First-principles data

According to DFT-PBEsol, ordered Sc$_{0.5}$Al$_{0.5}$N (space group P4/mmm) has a density of 4.185 g/cm³, a mean distance to the nearest neighbour of 2.145 Å, a lattice constant a of 3.033 Å, a lattice constant c of 4.310 Å and a mean distance from the Al site to its 6 nearest neighbours of 2.148 Å.

At the DFT-PBE level, NaBiSe2 (space group R-3m) shows a density of 5.860 g/cm³, a mean distance to the nearest neighbour of 3.000 Å, a lattice constant a of 4.232 Å, a lattice constant c of 21.37 Å and a mean distance from the Bi site to its 6 nearest neighbours of 2.977 Å. As measured, NaBiSe2 (NaCl type, disordered cations, Fm-3m) has a density of 6.4 g/cm³ (powder, pycnometer).

According to DFT-PBE, ordered Sn$_{0.25}$Si$_{0.75}$O$_2$ (space group Fmm2) has a density of 2.231 g/cm³, a mean distance to the nearest neighbour of 1.650 Å, a lattice constant a of 5.474 Å, a lattice constant b of 13.10 Å, a lattice constant c of 13.74 Å and a mean distance from the Sn site to its 4 nearest neighbours of 1.918 Å.

At the DFT-PBEsol level, AlTaN$_2$ (space group P$\bar{6}$) shows a density of 9.342 g/cm³, a mean distance to the nearest neighbour of 2.051 Å, a lattice constant a of 5.104 Å, a lattice constant c of 5.577 Å and a mean distance from the Al site to its 6 nearest neighbours of 2.083 Å.

At the rev-vdW-DF2 level, Zn2Si2S3Te3 (space group C2/m) shows a density of 5.045 g/cm³, a mean distance to the nearest neighbour of 2.446 Å, a lattice constant a of 18.80 Å, a lattice constant b of 3.720 Å, a lattice constant c of 6.635 Å and a β of the conventional cell of 109.2 °.

At the DFT-PBEsol level, LaLuAl2O6 (space group P4/nbm) shows a density of 7.457 g/cm³, a mean distance to the nearest neighbour of 1.973 Å, a lattice constant a of 5.249 Å, a lattice constant c of 7.498 Å and a mean distance from the Lu site to its 12 nearest neighbours of 2.606 Å.

At the DFT-PBEsol level, SrZrZn6Ge3 (space group P-6) shows a density of 6.780 g/cm³, a mean distance to the nearest neighbour of 2.597 Å, a lattice constant a of 7.478 Å, a lattice constant c of 3.990 Å and a mean distance from the Zr site to its 9 nearest neighbours of 2.924 Å.

According to DFT-PBE, Mn2SeTe (space group P-4m2) (remark: not the ground state) has a density of 4.495 g/cm³, a mean distance to the nearest neighbour of 2.630 Å, a lattice constant a of 4.357 Å, a lattice constant c of 6.158 Å and a mean distance from the Mn site to its 4 nearest neighbours of 2.670 Å.

At the DFT-PBEsol level, InSbTe$_2$ (space group I4/mcm) shows a density of 6.807 g/cm³, a mean distance to the nearest neighbour of 3.093 Å, a lattice constant a of 7.970 Å, a lattice constant c of 7.553 Å and a mean distance from the Sb site to its 4 nearest neighbours of 2.980 Å.

At the DFT-PBEsol level, Zr$_2$TaP$_3$ (space group I4/mmm) shows a density of 7.365 g/cm³, a mean distance to the nearest neighbour of 2.554 Å, a lattice constant a of 3.649 Å, a lattice constant c of 15.46 Å and a mean distance from the P site to its 6 nearest neighbours of 2.579 Å.

According to DFT-PBE, ditantalum pentoxide (space group Pbam) has a density of 5.842 g/cm³, a mean distance to the nearest neighbour of 1.873 Å, a lattice constant a of 5.781 Å, a lattice constant b of 12.02 Å, a lattice constant c of 3.616 Å and a shortest distance from Ta to another atom of 1.827 Å. When Ta2O5 (α, tetragonal) is measured, the density is 8.53 g/cm³ (X-ray).

According to DFT-PBE, In2GaAl3N6 (space group P31c) has a density of 5.124 g/cm³, a mean distance to the nearest neighbour of 1.954 Å, a lattice constant a of 5.691 Å and a lattice constant c of 10.73 Å.

According to DFT-PBE, chromium orthoniobate (space group I$\bar{4}$m2) has a density of 4.734 g/cm³, a mean distance to the nearest neighbour of 1.991 Å, a lattice constant a of 3.913 Å, a lattice constant c of 9.571 Å and a mean distance from the Cr site to its 6 nearest neighbours of 2.002 Å.

At the DFT-r2SCAN level, AlInSe$_3$ (space group Cm) shows a density of 5.120 g/cm³, a mean distance to the nearest neighbour of 2.516 Å, a lattice constant a of 16.71 Å, a lattice constant b of 3.937 Å, a lattice constant c of 7.603 Å and a β of the conventional cell of 100.9 °.

According to DFT-PBEsol, rhodochrosite (manganous carbonate) (space group R$\bar{3}$c) (remark: not the ground state) has a density of 3.782 g/cm³, a mean distance to the nearest neighbour of 1.469 Å, a lattice constant a of 4.757 Å, a lattice constant c of 15.45 Å and a mean distance from the Mn site to its 6 nearest neighbours of 2.173 Å. Experiment gives it a density of 3.67 g/cm³ (rhodochrosite) and a = 4.777, c = 15.664 Å (calcite type (rhodochrosite), 299 K, X-ray diffraction).

According to DFT-PBE, cesium hexaiodotellurate(IV) (space group Fm$\bar{3}$m) has a density of 4.345 g/cm³, a mean distance to the nearest neighbour of 3.262 Å, a lattice constant a of 12.09 Å and a mean distance from the Te site to its 6 nearest neighbours of 2.973 Å. Experiment gives it a density of 4.7 g/cm³ (cubic) and a = 11.7 Å (K2PtCl6 type, X-ray powder diffraction).